Crystal  Symmetry  Case  Theory  Remark  Result
bare Mo(100) following sulfur adsorption, 1.3 × 10¹⁴ cm⁻² S added  -  0.79 nm² supercell  rev-vdW-DF2//r2SCAN+rVV10  a rebuilt layer, which a real surface needn't reach; r2SCAN+rVV10 missed its lab check on level shifts; r2SCAN+rVV10's magnetism here may be an artefact  E_vac − EF 4.28 eV; shift in work function (ΔΦ) caused by the surface modification -0.08 eV
aqueous conversion of [Ni(C2H6NO)(H2O)4]⁺ (octahedral, triplet, ligand bound by 1 alcohol O and 1 amine N) to [Ni(C2H7NO)(OH)(H2O)4]⁺ (octahedral, triplet, ligand bound by 1 amine N, protonated at alcohol O)  -  balanced by liquid water; ligand, in any protonation state: ethanolamine  PBE0-D3(BJ)/SMD//B3LYP-D4 with no outer waters  not checked against measurements  ΔG° at 25 °C 1.2 kJ/mol
CH₃F* on W(110)  -  -  rev-vdW-DF2  -  ΔZPE of adsorption 0.03 eV; net Bader charge of the adsorbate -0.05 e; adsorption-induced work function change at a coverage of one adsorbate per 1.14 nm² -0.67 eV; highest adsorbate normal-mode frequency (harmonic approximation) 3073 cm^-1
a free-standing (101) film of 5 cation layers cut from tetragonal (P42/nmc) HfO2  -  indexed on a 3.6 × 3.6 × 5.2 Å cell, with 1 HCl taken up on each face per 45 Å² cell  r2SCAN on r2SCAN+rVV10 geometries  not checked against measurements; sensitive to the arrangement of H  absolute difference in E_vac between the top and bottom surfaces 0.00 eV
amorphous InGaZnO₄ quenched at 270 K/ps  -  O atom (bonded to 2 In and 1 Ga at 1.86 to 2.26 Å), sample 5, generated by quenching, no defect introduced  r2SCAN meta-GGA  such values missed their lab check; a learned potential made the glass  ¹⁷O QCC (C_Q) 5.24 MHz; quadrupolar asymmetry 0.36
amorphous SiO2 on amorphous InGaZnO4  -  added F atom (bonded to 1 Ga at 1.90 Å and 1 In at 2.19 Å with an angle of 115°; 1.3 Å into the amorphous InGaZnO4 from the interface) at an O vacancy with added F (charge +1; 1.3 Å into the amorphous InGaZnO4 from the interface) in a stack  r2SCAN ΔSCF on HSE06 geometries  atoms' shifts narrowly missed their lab check; one small model of the interface; includes a wider rearrangement of the stack  F 1s binding energy relative to the valence band maximum of amorphous InGaZnO₄, calibrated to one measured peak 683.74 eV
rutile TiO2 with 1 Al for Ti and 1 F for O in 8 formula units  -  lowest arrangement found, (110) film clamped to the lattice of SnO2, space group P1  DD-PBE0 on r2SCAN+rVV10 geometries  not checked against measurements  calculated E_gap 3.85 eV
HfCl4 adsorbed on TiN(111), with a full layer of O in the places of the next N, and H on one O in three  -  coverage 1.08 per nm², intact  r2SCAN+rVV10  an idealized termination  surface preparation energy (distortion to the adsorption geometry) 0.68 eV; E(adsorbate in adsorbed geometry) − E(relaxed free adsorbate) 2.58 eV; E_int between the deformed adsorbate and surface -4.64 eV; non-local dispersion part of the adsorption energy -0.58 eV; ΔZPE of adsorption 0.02 eV; harmonic wavenumber of the highest-frequency adsorbate mode 363 cm^-1
CHNH* → CNH* + H* on the Ni/Si-terminated NiSi(010) surface (lattice parameters b < a < c)  -  -  RPBE//rev-vdW-DF2  not checked against measurements  reaction energy relative to isolated adsorbed species, without coadsorbate interactions 0.61 eV
gas-phase reaction PEt3 → PEt2 + Et  -  -  CCSD(T)//PBE0-D3(BJ)  -  reaction enthalpy for bond cleavage at 298 K 296.1 kJ/mol
gaseous BMe2(NSi2H6)  -  name: (disilylamino)dimethylborane  r2SCAN-D4//ωB97X-D3(BJ)  this method's mean absolute error is over its lab check's limit  ionization energy without geometry relaxation 9.52 eV
Rh2Si  Pnma  (111) surface, outer planes as cut: Rh/Rh/Rh/Rh at depths of 0.0/0.1/0.3/0.5 Å, axes: 5.5 × 3.9 × 7.4 Å  RPBE//rev-vdW-DF2  not checked against measurements  E_surf (at mid-range chemical potentials) 1.89 J/m2
P on S's site in free-standing monolayer 2H-WS2  -  -  HSE06 hybrid DFT  -  charge state with the lowest formation energy at midgap EF -1 e; most positive stable charge state 0.00 e; lower limit of the stable charge-state range -1 e
fluorite-type CoSi2  Fm-3m  Ta on Co's site next to a vacancy of Co, in the lowest form on its migration path  RPBE  not checked against measurements  relaxation volume 9.0 Å^3
methylated a-SiO₂ (SiOCH model) with 2.8 Si-CH₃ and 1.4 OH per nm²  -  reaction C3H9Si* + H2 → C3H10Si + H* at a full inhibitor layer of (dimethylamino)trimethylsilane (bound by SiMe3(NMe2) + H* → SiC3H9* + C2H7N; 0.7 per nm²), surface cell area 1.45 nm², p = 10 Pa  transition-state theory on r2SCAN+rVV10  this method missed its lab check on layers' densities and losses; one patch of a glass that a learned potential made; the slab may have a lower form  log₁₀ of the net reaction rate per surface site (s⁻¹) at 150 °C, side reactions ignored -28.3; log₁₀ of the net reaction rate per surface site (s⁻¹) at 250 °C, side reactions ignored -22.4; log₁₀ of the net reaction rate per surface site (s⁻¹) at 350 °C, side reactions ignored -18.4; log₁₀ of the net reaction rate per surface site (s⁻¹) at 450 °C, side reactions ignored -15.5
bond scission of adsorbed CH₃CH₂CH₂CH₂ that gives CH₃CH₂CHCH₂* and H* on ruthenium (101̄5)  -  -  rev-vdW-DF2  this method missed its lab check  intrinsic activation energy of the surface step, from the adsorbed reactant 0.06 eV
ligand-exchange equilibrium [TaO(OH)₃(H₂O)₂] + C₂H₄O₂ ⇌ [Ta(C₂H₃O₂)(OH)₄(H₂O)] + H₂O in water  -  ligand, in any protonation state: acetate  ωB97M-V/C-PCM//B3LYP-D4 with no outer waters  not checked against measurements, and ωB97M-V/SMD's mean absolute error on binding constants is 8.1 log units  log10 equilibrium constant (25 °C) 7.0
Ca₂GeIn₂Sr  Cmcm  r2SCAN-relaxed structure, a < b < c  LAK  -  ballistic conductance per unit area across the (111) plane 0.341 ×10¹⁵ S/m²
amorphous indium zinc oxide with an atomic In:Zn ratio of 1:5  -  O atom (of a hydroxyl; neighbours Zn at 1.98 Å (which has 3 O), Zn at 2.06 Å (5 O), In at 2.27 Å (7 O); H at 0.972 Å; 0.97 Å from the defect) at interstitial H (charge -1; as a hydroxyl; nearest metals Zn at 2.4 Å, Zn at 2.5 Å, Zn at 2.5 Å, Zn at 2.5 Å and Zn at 2.6 Å)  LAK ΔSCF on r2SCAN geometries  a learned potential made the glass; it may ionize in a larger cell; metals trap two of the electrons, and in HSE06 such forms are almost never as stable as charge +1; without the cell's charged background, about 0.2 eV higher per unit of positive charge  O 1s binding energy relative to the average for oxygen in the defect-free film 1.41 eV
Si-I  -  Se_Si–Se_Si complex, charge 0, atom: Si with 3 Si at 2.32 to 2.34 Å and 1 Se at 2.41 Å, 2.4 Å from the defect  HSE06 ΔSCF on r2SCAN geometries  such values missed their lab check; one k-point can split like atoms by about 0.3 eV; the frozen core may make Si's shifts 10 to 20% too large; less sure, as charge may have moved towards the hole  change in silicon 2p binding energy from its perfect-crystal value 0.28 eV
amorphous indium zinc oxide with an atomic In:Zn ratio of 1:1  -  O atom (of a hydroxyl; neighbours In at 2.12 Å (which has 5 O), In at 2.16 Å (5 O), Zn at 2.46 Å (5 O); H at 1.040 Å; 1.04 Å from the defect) at interstitial H (charge +1; as a hydroxyl; nearest metals Zn at 2.4 Å, In at 2.5 Å, Zn at 2.6 Å, In at 2.7 Å and Zn at 2.7 Å)  r2SCAN with a full core hole  such values missed their lab check; a learned potential made the glass; includes a lasting rearrangement of the glass  O K-edge XAS onset shift vs. the same atom in the defect-free structure 1.53 eV; O K-edge XAS spectral centroid relative to that of the same atom in the absence of the defect 1.45 eV
hydroxylated α-Al₂O₃(0001) slab bearing 15.3 bridging OH per square nanometer of surface  -  band of the bend of OH bonded to two Al (the lower in wavenumber of 2 such; one mode per cell) at the reacting site before the step O-H* + SiH3(NSi2H6) → O-SiH3* + disilazane, 1.4 nm² surface cell  rev-vdW-DF2  such values missed their lab check in r2SCAN+rVV10; less sure, as it couples to atoms that were held  harmonic frequency 763 cm^-1
ordered Hf₀.₅Zr₀.₅O₂  P1̄  In_Zr defect, alloy with an ordered atomic arrangement  DD-RSH-CAM  -  In–O nearest-neighbour bond length for charge +3 2.01 Å; off-centre displacement of the In atom at charge +3 0.74 Å; In–O nearest-neighbour bond length for charge +2 2.06 Å; off-centre displacement of the In atom at charge +2 0.32 Å; In–O nearest-neighbour bond length for charge +1 2.09 Å; off-centre displacement of the In atom at charge +1 0.23 Å
cubic NZr  -  r2SCAN-relaxed structure  r2SCAN + spin-orbit coupling + Boltzmann transport with a constant mean free path  not checked against measurements  orbital MR (B ⊥ I, Bλ = 100 T nm, three-axis average) 0.56 %; orbital MR (B ⊥ I, Bλ = 1000 T nm, three-axis average) 9.0 %; three-axis-averaged longitudinal orbital magnetoresistance at Bλ = 100 T·nm 0.33 %; three-axis-averaged longitudinal orbital magnetoresistance at Bλ = 1000 T·nm 3.4 %